zinc-blende ZnSe (space group F-43m), As on Se's site, charge -1, no free-carrier scattering, 1e20 defects/cm³
functional: r2SCAN + T-matrix and Boltzmann transport
remark: this method missed its lab check on dopants that give free carriers; the defect's scattering is probably a little low; the change in the bonds probably reaches beyond the atoms calculated
mean defect scattering rate of 0.5 THz phonons: 0.0013 ns⁻¹
mean defect scattering rate of 1 THz phonons: 0.057 ns⁻¹
mean defect scattering rate of 1.5 THz phonons: 1.4 ns⁻¹
mean defect scattering rate of 2 THz phonons: 14 ns⁻¹
mean defect scattering rate of 3 THz phonons: 14 ns⁻¹